Computed values

underdense amorphous InGaZnO4 of density 5.53 g/cm³, O atom (bonded to 1 In, 1 Ga and 2 Zn at 1.80 to 2.29 Å), defect-free, melt-quenched sample 1 / r²SCAN with semicore states (remark: such values missed their lab check; a learned potential made the glass; the sign means little, as η is near 1) / quadrupole coupling C_Q of ¹⁷O: 2.29 MHz